| Compound | Space group | Case | Functional | Remark | Classical (Franck-Condon) emission energy for radiative hole capture at charge +1 [eV] | Vertical photoionization energy for hole emission from charge state +2 [eV] |
|---|---|---|---|---|---|---|
| monoclinic hafnium oxide | P21/c | Si_Hf-W_Hf pair, μ_tot(q = +2) = 0 μB, μ_tot(q = +1) = 1 μB | HISS | the host also self-traps holes; such values missed their lab check | 2.53 | 4.53 |